| formula | space group | system | method | mean radial displacement of the defect's first coordination shell (positive outward) [Å] | maximum host-atom displacement Δr_max [Å] |
|---|---|---|---|---|---|
| Ca2Rh3AlSi4 | P-4m2 | neutral V_{Ca} center, 30-atom cell | DFT (r2SCAN) | -0.022 | 0.100 |
| W3ReS2Se6 | Pm | neutral V_{Se} center (site 5 of 6), 24-atom cell | r2SCAN+rVV10 | 0.036 | 0.264 |
| CuGeAsTe | R3m | neutral Ge vacancy, 28-atom cell | DFT (r2SCAN) | -0.153 | 0.312 |
| Al3PAsSb | P1 | neutral V_{P} center (site 1 of 2), 48-atom cell | DFT (r2SCAN) | 0.023 | 0.592 |
| SrNi2Ge | P63/mmc | neutral V_{Sr} center, 32-atom cell | DFT (r2SCAN) | 0.000 | 0.151 |
| TaRuSi | P21/m | neutral V_{Ta} center (next to 7 Ru and 5 Si), 36-atom cell | DFT (r2SCAN) | -0.035 | 0.368 |
| ordered Sr0.5Ca0.5Te2 | P4/nbm | neutral V_{Sr} center, 24-atom cell | DFT (r2SCAN) | -0.018 | 0.169 |
| Pt2Cu3 | Pm | neutral Cu-on-Pt antisite (site 1 of 4), 30-atom cell | DFT (r2SCAN) | -0.032 | 0.050 |
| Ti2TaSn | P42/mmc | neutral Ti_{Ta} center, 32-atom cell | DFT (r2SCAN) | 0.010 | 0.041 |
| Mg5Ni3O8 | R-3m | neutral Mg vacancy (site 2 of 3), 32-atom cell | DFT (r2SCAN) | 0.098 | 0.117 |
| MnGaGe | I4/mmm | neutral V_{Ge} center, 30-atom cell | DFT (r2SCAN) | -0.048 | 0.127 |
| In7P2As2Sb3 | I-4m2 | neutral Sb vacancy (site 2 of 2), 28-atom cell | DFT (r2SCAN) | -0.251 | 0.780 |
| Cu14AlSn | Amm2 | neutral Cu vacancy (site 7 of 7), 48-atom cell | DFT (r2SCAN) | -0.024 | 0.285 |
| CaPd2P2 | P2/m | neutral Ca vacancy, 30-atom cell | DFT (r2SCAN) | -0.011 | 0.038 |
| CsSc3Cu2Te6 | C2/m | neutral V_{Sc} center (6-fold site), 36-atom cell | DFT (r2SCAN) | 0.013 | 0.083 |
| In7GaSe6S2 | P1 | neutral V_{In} center (site 4 of 7), 32-atom cell | r2SCAN+D3(BJ) | -0.378 | 1.210 |